DFT-PBEsol predicts that AgYSTe (No. 25) has an elastic Debye temperature θD of 252.3 K.
LAK gives Nb3Ru2C2N3 (No. 38) a N(E) within ~0.2 eV of EF of 0.443 states/eV per atom.
DFT-PBEsol predicts that YScIn2N4 (Pmmm) (+3% uniaxial strain along [001], other dimensions held) has an energy relative to the unstrained structure of 11.28 meV atom⁻¹ and a uniaxial stress (tension positive) of 9.526 GPa.
DFT-PBEsol gives Pt2Cu3Al3 (P-6m2) a ΔHf of -0.4 eV atom⁻¹.
DFT-r2SCAN predicts that Pb2ZrHfO6 (Fm-3m) (remark: doubtful) has a harmonic average of the effective mass of holes over crystal directions of 0.748 m0.
PBE+D3(BJ) predicts that AlVO2Se2 (P-6m2) (on the lattice of GaVO2Se2) (remark: doubtful) has a N(E) within ~0.2 eV of EF of 0.495 states/eV per atom.
DFT-PBEsol gives HgMg3S3Se (P3m1) (on the lattice of HgCd3S3Se) a calculated energy gap of 0.5 eV.
rev-vdW-DF2 predicts that Sn5CdO6 (No. 99) (remark: doubtful: the gap is so narrow that the bands may be inverted) has a harmonic average of the effective mass of holes over crystal directions of 1.326 m0.
PBE+D3(BJ) gives VLiNBr (No. 187) (under 4 GPa) a magnetization M of 0.1 Bohr magnetons per atom.
DFT-r2SCAN predicts that NiCdO2 (No. 166) (remark: doubtful: it includes the strain energy of another functional's geometry) has a ΔHf of -1.1 eV atom⁻¹.
HSE06@PBE predicts that a sheet of In6TeS2Se3 (remark: doubtful) has a VBM depth below vacuum of 6.3 eV.
LDA (VWN) gives ReSTe (No. 187) a N(E) within ~0.2 eV of EF of 0.877 states/eV per atom.
PET-OMat-S (machine-learned potential) predicts that In2IrLi (No. 225) has a vL (polycrystal) of 3.788 km/s, a transverse wave speed cT in a polycrystalline solid of 1.868 km/s and an elastic Debye temperature θD of 240.4 K.
DFT (LDA) gives Al3Co (No. 221) (+2.4% uniaxial deformation along [111]) a cell volume per atom of 13 A^3/atom.
DFT-PBE gives spinel In2CdSe4 a cell volume per atom of 28 A^3/atom.
DFT-PBE predicts that HfTi2O6 (C2) has a calculated energy gap of 3.7 eV.